formula; case; theory; remark; chemical shift in C 1s binding energy against C bonded to O and 2 C in gaseous 1,1,1,5,5,5-hexafluoro-2,4-pentanedione (bonds of 1.31, 1.36 and 1.52 Å to heavy atoms) [eV]
amorphous SiO₂ surface with OH at an areal density of 4.1 nm⁻²; "C atom (in a molecule with no bond to the surface; bonded to O and 2 C; one of 2 alike) of intact adsorbed hexafluoroacetylacetone (enol), adsorbed at a surface density of 0.69 × 10¹⁴ per cm²"; HSE06 ΔSCF on r2SCAN+rVV10 geometries; "not checked against measurements; one small patch, and a learned potential made the glass; the surface is metastable, as it has a lower form"; -0.60